Formula	Space group	Case	Theory	Remark	Calculated energy band gap [eV]	experiment
monoclinic tin niobate (SnNb2O6)	C2/c, No. 15	-	PBE0	-	3.2	optical gap 2.3 eV (powder, diffuse reflectance)
C4H6I2N2Zn	Cmcm	-	HSE06+D3	-	5.1	-
monoclinic ordered TlBr0.8I0.2	C2/m, No. 12	+3% isotropic strain within the (001) plane	EV93	-	2.6	-
orthorhombic LuScSi2	Amm2, No. 38	-	HSEsol	-	0.0	-
ScB3N4	P-43m	-	r2SCAN0	-	5.2	-
rhombohedral Ti2Mo5	R-3m, No. 166	-	DFT (PBEsol)	-	0.0	-
Mo2GaC MAX phase	-	uniaxial strain ε = -0.8% along [0001]	MS0	-	0.0	unstrained Mo2GaC (MAX phase, P63/mmc): band gap 0 eV (a metal, no gap)
hexagonal Hf4N2AsS	P-6m2, No. 187	-	DFT (LDA)	-	0.0	-
triclinic C4H5IN2O	P-1, No. 2	-1.5% isotropic strain within the (010) plane	HISS+SOC	-	5.2	-
cubic NbRu2Al	Fm-3m, No. 225	-	hybrid DFT (HSE06)	doubtful	0.2	-
hexagonal RbLiWO4	P63, No. 173	lattice fixed to that of RbLiCrO4	evGW@r2SCAN	-	7.7	-
triclinic C12H18Cd2Cl4N6Se2	P-1, No. 2	-	HSE06+D3(BJ)	-	3.7	-
C14H4I6N4	P-1	-	optPBE-vdW	-	1.2	-
monoclinic dibromogermane (GeH2Br2)	C2/m, No. 12	-	r2SCANh+SOC	-	3.2	-
TiMoReS6	Cm	+3.6% uniaxial strain along [100]	SCAN+rVV10	-	0.0	-
orthorhombic ordered SrMg0.25Zn0.75Ge	Imm2, No. 44	-	DFT (r2SCAN)	-	0.0	-
MoRh4Cu	I422	-	DFT (LDA)	-	0.0	-
triclinic C8H10N2O6	P1, No. 1	uniaxial strain ε = -1.2% along [100]	M11	-	9.8	-
triclinic Ti4NbW3Cu4	P-1, No. 2	-	HSE12s	-	0.0	-
trigonal cesium hexafluororhenate(IV) (Cs2ReF6)	P-3m1, No. 164	-1.5% isotropic strain within the (0001) plane	hybrid DFT (HSE06)	-	4.2	-
cubic Al3S4	Fd-3m, No. 227	-	HISS	-	0.0	-
monoclinic Ga2Al3BAs6	Cm, No. 8	+1.2% isotropic strain within the (010) plane	M08-SO	-	3.4	-
orthorhombic Mg2AgAlS4	Fmm2, No. 42	-	SCAN0	-	4.6	-
SrCu2O3	Cmmm	+2.4% shear strain between [001] and [010]	DFT (PBEsol)	-	0.0	-